Computed values

[DFT-HSE06] InAl2N3 (P3m1, trigonal), +3% biaxial strain in the (0001) plane, other dimensions held: calculated Eg = 2.26 eV
[DFT-PBEsol] Hf2Ge (I4/mcm), -2.4% biaxial strain in the (001) plane: out-of-plane strain normal to (001) = 1.539 %